DFT results

Li4FeSbPo2O12 [P1, #1]
functional: r²SCAN
electron DOS effective mass: 0.72 m_0
effective density of states for electrons at T = 300 K: 1.5e+19 cm^-3
separation between the lowest conduction band and the next one of the same spin: 0.50 eV
valence-band hole effective mass: 7.3 m_0
density of states effective mass of holes: 10 m_0
effective density of states in the valence band at 300 K: 8.1e+20 cm^-3

CuAu2F6 [C2/c]
functional: r²SCAN shifted to the HSE06 gap
long-wavelength refractive index: 2.02
high-frequency dielectric constant ε_∞: 4.10
589 nm refractive index: 2.24
Δn (long-wavelength limit): 0.574
birefringence value (Δn) at λ = 589 nm: 0.854
photon energy hν at the 1 per micron onset of direct absorption: 2.55 eV

CsRbSnTeS2 [C2/m]
functional: r²SCAN+rVV10
shear elastic modulus: 6.7 GPa
modulus of elasticity: 17.6 GPa
Poisson ratio: 0.31
calculated density: 3.95 g cm⁻³
bulk modulus B: 15.1 GPa
universal anisotropic index: 5.7

YRh2Ga2 [I4/mmm, #139]
functional: r²SCAN
real part ε_1 of the complex permittivity for 633 nm light: -1.5
ε_2 at 633 nm: 18